Task: estimate the PBE0-D3(BJ)/SMD//B3LYP-D4 result for the aqueous cleavage of the Si-N bond of Si(NH2)(OH)2-NH2 (a cluster model of silicon nitride) by OH⁻ (3 further explicit waters, etchant at 1 mol/L, associative path) (remark: this method missed its lab check).
Answer: Gibbs energy of the third intermediate relative to the separated reactants (adduct, 25 °C) 5.7 kJ/mol, Gibbs energy of the fourth transition state relative to the separated reactants (H transfer, 25 °C) 22.2 kJ/mol, Gibbs energy of the fourth intermediate relative to the separated reactants (adduct, 25 °C) 13.2 kJ/mol, Gibbs energy of the fifth intermediate relative to the separated reactants (adduct, 25 °C) 10.4 kJ/mol and Gibbs energy of the product complex relative to the separated reactants (25 °C) -49.7 kJ/mol

Q: What does r2SCAN-D4/SMD//B3LYP-D4 give for H2PO4⁻-assisted hydrolysis of the Si–N bond in Si(NHSiH3)2F-NHSiH3 (a silicon nitride cluster model) in aqueous solution (3 additional explicit H₂O, etchant at 1 mol L⁻¹, associative reaction path) (remark: this method missed its lab check)?
A: The Gibbs energy of the third intermediate relative to the separated reactants (adduct, 25 °C) is 1.5 kJ/mol, the Gibbs energy of the fourth intermediate relative to the separated reactants (adduct, 25 °C) is 6.6 kJ/mol, the Gibbs energy of the fourth transition state relative to the separated reactants (Si-N breaks, 25 °C) is 11.8 kJ/mol and the Gibbs energy of the product complex relative to the separated reactants (25 °C) is -8.3 kJ/mol.

Q: What does ωB97M-V/C-PCM//B3LYP-D4 give for the aqueous cleavage of the Si-O bond of SiF3-OAs(OH)2 (a cluster model of arsenic-doped oxide) by HF with H3O⁺ (reactants plus 3 explicit H2O, preformed etchant complex conc. 1 M, associative mechanism) (remark: this method missed its lab check)?
A: The Gibbs energy of the third intermediate relative to the separated reactants (adduct, 25 °C) is 18.4 kJ/mol, the Gibbs energy of the fourth transition state relative to the separated reactants (Si-O breaks, 25 °C) is 34.6 kJ/mol and the Gibbs energy of the product complex relative to the separated reactants (25 °C) is 21.6 kJ/mol.

Q: What does PBE0-D3(BJ)/SMD//B3LYP-D4 give for the aqueous cleavage of the Sn-O bond of Sn(OH)3-OGa(OH)2(H2O) (a cluster model of an oxide of In, Ga, Zn or Sn, such as IGZO or ITO) by H2O2 (keeping its O-O bond) (3 extra explicit H2O, [etchant] = 1 M, incoming ligand coordinates to the metal first) (remark: this method missed its lab check; includes the metal's uptake of water; the metal may hold too few waters; forms with a further bridge, which can be much lower, were left out)?
A: The Gibbs energy of the third intermediate relative to the separated reactants (with the bond whole and a new group other than water on the metal, 25 °C) is -14.7 kJ/mol, the Gibbs energy of the fourth transition state relative to the separated reactants (Sn-O breaks, 25 °C) is -16.0 kJ/mol and the Gibbs energy of the product complex relative to the separated reactants (25 °C) is -26.0 kJ/mol.

Q: What does PBE0-D3(BJ)/SMD//B3LYP-D4 give for the aqueous-phase scission of the Si-C linkage by HF2⁻ in the Si(OH)F2-CH3 cluster representing an organosilicate low-κ dielectric (3 additional explicit H₂O, etchant at 1 mol L⁻¹, associative reaction path) (remark: this method missed its lab check)?
A: The Gibbs energy of the third intermediate relative to the separated reactants (adduct, 25 °C) is 32.3 kJ/mol, the Gibbs energy of the fourth transition state relative to the separated reactants (Si-C breaks and H transfer, 25 °C) is 128.2 kJ/mol and the Gibbs energy of the product complex relative to the separated reactants (25 °C) is -89.7 kJ/mol.

Q: What does ωB97M-V/C-PCM//B3LYP-D4 give for the aqueous cleavage of the Si-N bond of Si(OH)3-NHCH3 (a cluster model of SiCN) by F⁻ (3 further explicit waters, etchant at 1 mol/L, associative path) (remark: this method missed its lab check)?
A: The Gibbs energy of the third intermediate relative to the separated reactants (adduct, 25 °C) is 2.8 kJ/mol, the Gibbs energy of the fourth transition state relative to the separated reactants (Si-N breaks, 25 °C) is 12.4 kJ/mol and the Gibbs energy of the product complex relative to the separated reactants (25 °C) is 4.3 kJ/mol.

Task: estimate the LC-ωPBE-D3(BJ)/SMD//B3LYP-D4 result for Si nitride Si-N scission by H2SO4 (Si(NH2)2(OH)-NHSiH3 cluster, aqueous phase) (reactants plus 3 explicit H2O, preformed etchant complex conc. 1 M, associative mechanism) (remark: this method missed its lab check).
Answer: Gibbs energy of the third intermediate relative to the separated reactants (adduct, 25 °C) -90.3 kJ/mol, Gibbs energy of the fourth intermediate relative to the separated reactants (adduct, 25 °C) -81.8 kJ/mol, Gibbs energy of the fifth transition state relative to the separated reactants (Si-O forms, 25 °C) -55.6 kJ/mol, Gibbs energy of the fifth intermediate relative to the separated reactants (adduct, 25 °C) -111.4 kJ/mol, Gibbs energy of the sixth transition state relative to the separated reactants (Si-N breaks, 25 °C) -81.8 kJ/mol and Gibbs energy of the product complex relative to the separated reactants (25 °C) -115.0 kJ/mol

Q: What does DLPNO-CCSD(T)/CBS//B3LYP-D4 plus ωB97M-V/SMD solvation give for Ge–N bond cleavage in Ge(OH)3-NH2 (a cluster model of the oxidized germanium nitride surface) by F⁻ in aqueous solution (3 additional explicit H₂O, etchant at 1 mol L⁻¹, associative reaction path) (remark: this method missed its lab check)?
A: The Gibbs energy of the third intermediate relative to the separated reactants (adduct, 25 °C) is 31.3 kJ/mol, the Gibbs energy of the fourth transition state relative to the separated reactants (Ge-N breaks, 25 °C) is 39.5 kJ/mol and the Gibbs energy of the product complex relative to the separated reactants (25 °C) is 3.2 kJ/mol.

Task: estimate the r2SCAN-D4/SMD//B3LYP-D4 result for H3O⁺-assisted cleavage of the Si–O bond by HF in water for the Si(OH)3-OSi(OH)3 cluster model of SiO2 (reactants plus 3 explicit H2O, preformed etchant complex conc. 1 M, associative mechanism) (remark: this method missed its lab check).
Answer: Gibbs energy of the third intermediate relative to the separated reactants (adduct, 25 °C) 36.0 kJ/mol and Gibbs energy of the product complex relative to the separated reactants (25 °C) 6.8 kJ/mol

Q: What does r2SCAN-D4/SMD//B3LYP-D4 give for the aqueous cleavage of the In-As bond of In(OH)2(H2O)-AsH2 (a cluster model of InAs) by acetic acid (3 further explicit waters, etchant at 1 mol/L, a path on which the metal first binds the new group) (remark: this method missed its lab check; includes the metal's uptake of water; the metal may hold too few waters)?
A: The Gibbs energy of the third intermediate relative to the separated reactants (with the bond whole and a new group other than water on the metal, 25 °C) is -1.4 kJ/mol and the Gibbs energy of the product complex relative to the separated reactants (25 °C) is -7.7 kJ/mol.

Task: estimate the ωB97M-V/C-PCM//B3LYP-D4 result for the aqueous reaction Si(OH)3-NH2 + OH⁻ (Si–N scission, SiN_x cluster model) (3 additional explicit H₂O, etchant at 1 mol L⁻¹, associative reaction path) (remark: this method missed its lab check).
Answer: Gibbs energy of the third intermediate relative to the separated reactants (adduct, 25 °C) -4.4 kJ/mol, Gibbs energy of the fourth transition state relative to the separated reactants (Si-N breaks, 25 °C) -5.4 kJ/mol and Gibbs energy of the product complex relative to the separated reactants (25 °C) -53.0 kJ/mol

Q: What does LC-ωPBE-D3(BJ)/SMD//B3LYP-D4 give for the aqueous oxidation of the In-As bond of In(OH)2(H2O)-AsH2 (a cluster model of InAs) by H2O2 with H3O⁺ (3 further explicit waters, etchant at 1 mol/L, its parts already together, multistep oxidation) (remark: this method missed its lab check; includes the metal's uptake of water; the metal may hold too few waters)?
A: The Gibbs energy of the third intermediate relative to the separated reactants (with the bond whole and a new group other than water on the metal after the oxidant has split, 25 °C) is -340.4 kJ/mol and the Gibbs energy of the product complex relative to the separated reactants (25 °C) is -345.9 kJ/mol.